Computed values

1. Ag3 Na1 S4 Zr1 in No. 215: HSE06 shear modulus (Hill average) 14.11 GPa, Young's modulus (Hill average) 36.80 GPa, elastic constant C11 60.21 GPa, elastic constant C12 16.87 GPa, elastic constant C44 10.51 GPa, longitudinal speed of sound in a polycrystal 3.522 km/s
2. (001)-oriented Ni1 Pd2 surface in No. 12, thickness t = 11.6 Å: PBEsol surface energy 1.7 J/m2